Compound; Symmetry; Case; Theory; Remark; Result
gallium(III) nitride (GaN); -; (B_Ga + Vac_N) complex, total magnetic moment 1 μB for q = +2 and 0 μB for q = +1, metastable configuration at q = +1; DD-r2SCAN + one-dimensional multiphonon theory with HSE06 coupling; "one charge is never the lowest (negative U); from an extrapolated curve; other routes probably dominate; such values missed their lab check badly, and real capture can be far faster"; direct non-radiative multiphonon capture cross-section for electrons at 300 K, defect initially in charge state +2 1.5e-20 cm²
Ag substituted for Cu at the (211) twin boundary of the θ phase CuAl2; -; with 1.36 solute atoms per square nanometre; LAK + Landauer transport; "the same calculation in r2SCAN missed its lab check on pure metals' clean boundaries; may include another fault beside the boundary; may not be converged"; "segregation-induced change in GB specific resistance -0.005 fΩ m²; areal resistance 0.943 fΩ m²; R̄ 46.8 %; areal Landauer conductance 0.4963 ×10¹⁵ S/m²"
hydroxylated hexagonal La2O3(0001), with 10.0 OH per nm²; -; "surface O atom (bonded to 2 La, and to Zr of the adsorbate; 0.1 Å below the adsorbate-free surface's top heavy atom; one of 2 alike) beside the adsorbed product of the step O-H* + O-Zr(NMe2)3* → (O)2Zr(NMe2)2* + HNMe2 (earlier: Zr(NMe2)4 binds at O-H and loses NMe2 as HNMe2), coverage 0.83 per nm²"; r2SCAN ΔSCF on r2SCAN+rVV10 geometries; "its lab check passed, but had no case like this; one of several forms of this termination; the surface is metastable, as it has a lower form; the substrate's O line converged slowly; the product may have lower forms; a little less sure, as it converged slowly"; "binding energy offset of the oxygen 1s photoemission peak from the substrate's own peak 0.37 eV; O 1s core-level shift from the substrate line (final-state part only) 0.22 eV"
adsorbed SiI2OC(CH3)(CHC(CH3)(O)) on CoSi2(110) with Co/Si termination; -; -; rev-vdW-DF2; this method missed its lab check; ΔE_form against gas-phase CH4, H2O, SiH4, HI and H2 0.76 eV
β-Ga2O3; C2/m; S on O's site next to interstitial Li, charge +1, on the O site with 3 Ga at 1.84 to 1.94 Å, atom: Ga with 3 O at 1.82 to 1.85 Å and 1 S at 2.17 Å, 2.2 Å from the defect; r²SCAN; -; "net Bader charge on Ga in the ground state 1.78 e; Δq_Bader(Ga) relative to the pristine bulk -0.13 e"
the reaction Ni(tmeda)Cl2(g) + 8/3 SiH3CH3(g) → NiSi2(s) + tmeda(g) + 2/3 SiHCl3(g) + 4/3 C2H4(g) + 5 H2(g); -; tmeda: tetramethylethylenediamine; ωB97M(2) with measured sublimation enthalpies and rev-vdW-DF2's formation energy of the solid; the same calculation in ωB97M-V missed its lab check; reaction enthalpy at 298 K 0.85 eV
single Au atom adsorbed on the bare (-111) surface of monoclinic HfO2; -; -; r2SCAN+rVV10; this method missed its lab check on metal adatoms; adatom adsorption energy E_ads (gas-phase atom as zero, negative if bound) -1.490 eV
InGaZnO4 in the amorphous state; -; reaction Ga-O + H2O → Ga-OH + H-O of one molecule with one Ga-O bond, representative Ga–O bond of 1.84 Å, attacked Ga 4-coordinated by O, leaving O bonded to 2 Ga and 1 Zn at 115° and 122° to the bond, reactant complex with the molecule alongside; r2SCAN+rVV10; "a learned potential made the glass; other bonds change too"; "interatomic distance from the attacked Ga center to the leaving-group O 1.84 Å; interatomic distance from the attacked Ga center to the O of the reacting molecule 3.02 Å; O–H distance (O from the molecule, H the transferred atom) 1.03 Å; r(leaving O···transferred H) 3.02 Å"
diamond cubic Si; Fd-3m; C on Si's site next to interstitial Cl, net spin 1 μB at charge 0 and 0 μB at charge -1, in a metastable form at charge -1; HISS; "one charge would lose its carrier to a band; such values missed their lab check"; PL FWHM (0 K, hole capture, initial charge -1) 0.19 eV
aqueous cleavage of the Ge-Ge bond of Ge(OH)2-Ge on an edge of a ten-atom cage cut from germanium and capped with H, as on a (100) face (a cluster model of germanium) by F⁻; -; 3 added explicit waters, c(etchant) = 1 mol/L, along the associative path; ωB97M-V/SMD//B3LYP-D4; "this method missed its lab check; the change with temperature is unreliable; ωB97M-V's barriers for Ge and SiGe are far above those from measured etch rates"; "Gibbs free energy barrier at 80 °C (largest rise from the reactants or any preceding minimum) 134.7 kJ mol⁻¹; log10 of the Eyring rate constant per bond (s⁻¹) at 80 °C and 1 M etchant -7.1"
germanium (Ge); -; (Bi_Ge + P_Ge) complex, at the measured lattice, charge +1, spin 1/2, about Cs symmetry, nucleus: Ge with 3 Ge at 2.43 Å and 1 Bi at 2.70 Å, 4.48 Å from the atom with the most spin; DD-PBE0 on HSE06 geometries; this charge is never the stable one; spin density integrated over the atom's Voronoi cell 0.057 electrons
carbon (C); Fd-3m; (Be_C + Vac_C) complex, charge -3, spin 1/2, about Cs symmetry, nucleus: C with 4 C at 1.52 to 1.56 Å, 1.52 Å from the atom with the most spin, mean of 2 alike; HSE; -; "isotropic HFCC for ¹³C -13.2 MHz; dipolar part of the ¹³C hyperfine interaction, (A∥ − A_iso)/2 0.67 MHz; spin density integrated over the atom's Voronoi cell -0.004 electrons; integrated s spin density inside the atomic PAW sphere -0.002 electrons; l = 1 component of the spin population in the atom's PAW sphere -0.009 electrons"